Compound  Space group  System  Functional  Result
Zn6Au6Ca  C2/m  Ga_Zn (site 2 of 2), 1-in-12 replacement  SOGGA  density of states within about 0.4 eV of the Fermi energy 0.289 states/eV per atom
HfCu2Si2  I4/mmm  (100) surface, 3.7 Å film  r²SCAN+SOC  electron work function 4.4 eV